## Be6 Co1 [No. 148]
r2SCAN results
mass density: 3.25 g/cm3
cohesive energy Ec: 3.99 eV/atom
DOS at the Fermi level: 0.233 per eV per atom

## Al3 La4 [No. 191]
PBEsol results
mass density: 5.71 g/cm3
decomposition energy ΔEd (compound minus competing phases): 71 meV per atom
DOS at the Fermi level: 0.89 per eV per atom

## tellurium dioxide (TeO2) [No. 154]
r2SCAN results
mass density: 4.74 g/cm3
decomposition energy ΔEd (compound minus competing phases): 138 meV per atom
cohesive energy Ec: 3.57 eV/atom
observed: TeO2 (P41212): cohesive energy = 3.57 eV per atom (heats of formation); TeO2 (phase not stated): density = 5.91 g/cm³ (one of two forms listed, form not named)

## C2 Ta1 Ti1 [No. 123]
r2SCAN results
mass density: 9.85 g/cm3
decomposition energy ΔEd (compound minus competing phases): -1 meV per atom
cohesive energy Ec: 7.87 eV/atom
DOS at the Fermi level: 0.29 per eV per atom

## pyrite-type platinum diphosphide [No. 205], no spin
r2SCAN results
mass density: 9.10 g/cm3
cohesive energy Ec: 4.94 eV/atom
observed: PtP2 (pyrite, Pa-3): density = 9.25 g/cm³

## As4 Bi4 O11 S1 [No. 2]
r²SCAN+D4 results
mass density: 6.92 g/cm3
decomposition energy ΔEd (compound minus competing phases): 38 meV per atom

## glaserite-type K3NaMo2O8 [No. 164]
r²SCAN+rVV10 results
mass density: 3.32 g/cm3
decomposition energy ΔEd (compound minus competing phases): 5 meV per atom
cohesive energy Ec: 5.05 eV/atom

## Fe1 Gd1 Ni4 [No. 191]
r2SCAN results
mass density: 9.01 g/cm3
decomposition energy ΔEd (compound minus competing phases): 16 meV per atom
cohesive energy Ec: 4.80 eV/atom
DOS at the Fermi level: 0.65 per eV per atom

## YSn [Cmcm]
r2SCAN results
mass density: 6.26 g/cm3
decomposition energy ΔEd (compound minus competing phases): -17 meV per atom
cohesive energy Ec: 4.54 eV/atom
DOS at the Fermi level: 0.53 per eV per atom

## Bi1 Cl6 Sc1 [No. 146]
r2SCAN results
mass density: 3.20 g/cm3
decomposition energy ΔEd (compound minus competing phases): 0 meV per atom
cohesive energy Ec: 3.56 eV/atom

## B4 S1 Sc3 [No. 166]
r2SCAN results
mass density: 3.71 g/cm3
decomposition energy ΔEd (compound minus competing phases): 67 meV per atom
cohesive energy Ec: 6.12 eV/atom
DOS at the Fermi level: 0.34 per eV per atom

## Ga4 Ge3 Ir3 [No. 229]
r2SCAN results
mass density: 10.65 g/cm3
cohesive energy Ec: 4.72 eV/atom
DOS at the Fermi level: 0.42 per eV per atom

## Ca1 P2 Si1 [No. 122]
LAK results
mass density: 2.42 g/cm3
decomposition energy ΔEd (compound minus competing phases): 25 meV per atom

## B3 N1 Sc3 [No. 166]
PBEsol results
mass density: 3.81 g/cm3
decomposition energy ΔEd (compound minus competing phases): 23 meV per atom
DOS at the Fermi level: 0.38 per eV per atom

## Al1 Nd3 Se6 [No. 36]
HSEsol results
mass density: 5.69 g/cm3
decomposition energy ΔEd (compound minus competing phases): 18 meV per atom

## ZnAlAsSe [P-3m1]
r²SCAN+rVV10 results
mass density: 4.42 g/cm3
decomposition energy ΔEd (compound minus competing phases): 169 meV per atom
cohesive energy Ec: 3.35 eV/atom

## Ba2 Pd1 [No. 166]
r2SCAN results
mass density: 4.55 g/cm3
decomposition energy ΔEd (compound minus competing phases): -21 meV per atom
cohesive energy Ec: 3.18 eV/atom
DOS at the Fermi level: 0.47 per eV per atom

## As4 Ga1 Li1 [No. 14]
r²SCAN+rVV10 results
mass density: 4.34 g/cm3
decomposition energy ΔEd (compound minus competing phases): 69 meV per atom
cohesive energy Ec: 3.09 eV/atom

## C2 Ta1 W2 [No. 166]
r2SCAN results
mass density: 15.96 g/cm3
decomposition energy ΔEd (compound minus competing phases): 118 meV per atom
cohesive energy Ec: 8.05 eV/atom
DOS at the Fermi level: 0.34 per eV per atom

## Hf19 N18 [No. 148]
r2SCAN results
mass density: 13.75 g/cm3
decomposition energy ΔEd (compound minus competing phases): 32 meV per atom
cohesive energy Ec: 7.44 eV/atom
DOS at the Fermi level: 0.26 per eV per atom

## calcium ferrate(IV) (CaFeO3) [No. 11]
r2SCAN results
mass density: 4.50 g/cm3
decomposition energy ΔEd (compound minus competing phases): 74 meV per atom
cohesive energy Ec: 5.26 eV/atom

## Be4 Se1 Te3 [No. 215]
r2SCAN results
mass density: 4.86 g/cm3
decomposition energy ΔEd (compound minus competing phases): 29 meV per atom
cohesive energy Ec: 3.62 eV/atom

## vanadium disilicide (VSi2) [No. 68]
r2SCAN results
mass density: 4.75 g/cm3
decomposition energy ΔEd (compound minus competing phases): 11 meV per atom
cohesive energy Ec: 5.12 eV/atom
DOS at the Fermi level: 0.56 per eV per atom
observed: VSi2 (C40, P6222): density = 4.63 g/cm³

## As1 Cd1 In1 Mg1 Se2 [No. 186]
r2SCAN results
mass density: 4.80 g/cm3
decomposition energy ΔEd (compound minus competing phases): 18 meV per atom
cohesive energy Ec: 3.04 eV/atom